First-principles data

Na6Zn3Si3Se8S4 [I-42m] (face: (1 0 6)) was studied in r²SCAN+rVV10, where its share of the equilibrium shape on {106} equals 0.0 %.